Calculated properties

Task: estimate the RPBE result for interstitial C at the Σ5 (310)[001] symmetric tilt grain boundary in fcc Cu (one C atom per 0.20 nm² of boundary, pulled along its normal at 0 K with the lateral lattice held, 40-site bicrystal 3.6 Å across at its narrowest with boundaries 12 Å apart, strain counted from the clean bicrystal's length, tension positive) (remark: not fully relaxed).
Answer: tensile stress at 21% strain 7.9 GPa, tensile stress at 24% strain 7.9 GPa and tensile stress at 27% strain 8.3 GPa